rev-vdW-DF2 gives adsorbed CHCCHC on Al-terminated θ-CuAl₂(001) (remark: the surface itself rearranges) a d_min(C–Al), adsorbate C to surface Al of 1.95 Å, a d_min(C–Cu), adsorbate C to surface Cu of 2.06 Å, a maximum C-C bond length within the adsorbate of 1.52 Å and a longest carbon-hydrogen bond length in the adsorbate of 1.11 Å.